MoKCs2BrCl5 (space group I4mm)
functional: PBEsol
atomic volume: 31.6 Å3/atom